First-principles data

Compound  Case  Functional  Remark  Result
SiO2(101) (α-cristobalite, OSiMe3: 2.4 nm⁻², OH: 2.4 nm⁻²)  Al atom (bonded to C and 2 Cl, and to O of the surface) of intact adsorbed AlMeCl2, coverage = 0.61/nm2  r²SCAN ΔSCF on r²SCAN+rVV10 geometries  not checked against measurements; one of several forms of this termination  core-level Al 2p3/2 binding-energy shift (relative to Al bonded to C and 2 Cl in gaseous AlMeCl2) -2.13 eV; initial-state part of the Al 2p3/2 shift (relative to Al bonded to C and 2 Cl in gaseous AlMeCl2) -1.16 eV; final-state (screening) part of the Al 2p3/2 shift (relative to Al bonded to C and 2 Cl in gaseous AlMeCl2) -0.97 eV
F-covered AlN(0001) (3 F per 4 topmost Al)  surface Al atom (bonded to 3 N and F; 1.8 Å below the adsorbate-free surface's top heavy atom; one of 2 alike) beside reacted HBr (split into Br (on Al) and H (on F)), coverage = 1.00/nm2  HSE06 ΔSCF on r²SCAN+rVV10 geometries  its lab check passed, but had no case like this; the slab has an unscreened polarization field; the slab's own field lowers the top's lines by roughly 0.55 eV against the substrate's; other products may be lower  core-level Al 2p3/2 binding-energy shift (relative to the substrate's own line) 0.99 eV